Computed values

Crystal & Space group & System & Theory & Substitution energy E$_{sub}$ [eV] \\
\hline
Ti$_{2}$TaRu$_{4}$Al & No. 160 & Nb on the Ta site, substitution level 1/4 & r2SCAN+SOC & 0.4 \\